Crystal	Method	Remark	Thermochemical reaction threshold ΔE(0 K) [eV]
the gas-phase dissociative electron attachment e⁻ + Si(NMe2)3(OiPr) → Si(NMe2)3⁻ + OiPr	ωB97M-V//ωB97X-D3(BJ)	not checked against measurements	4.22